| compound | case | method | remark | core-level Ga 2p binding-energy shift (relative to its element's mean in the defect-free film) [eV] |
|---|---|---|---|---|
| low-density a-InGaZnO4 model with ρ = 5.24 g·cm⁻³ | Ga atom (neighbours O at 1.82, 1.82 and 1.83 Å; H at 1.63 Å; nearest metal Zn at 2.66 Å; 1.63 Å from the defect) at interstitial H (charge -1; as H on metal; nearest metals Ga at 1.6 Å, Zn at 1.7 Å, In at 3.3 Å, Ga at 3.4 Å and In at 3.4 Å) | HSE06 ΔSCF on r²SCAN geometries | not checked against measurements; a learned potential made the glass; usually not the lowest form at this charge; without the cell's charged background, about 0.2 eV higher per unit of positive charge | -0.04 |